DFT results

Within HISS+SOC, ZnCd5Te2S2Se2 (#8) (remark: doubtful: it includes the strain energy of another functional's geometry) is found to have an excess enthalpy over a mechanical mixture of Cm Cd5ZnS4Se2 and Cm Cd5ZnTe4Se2 of 26.29 meV atom⁻¹.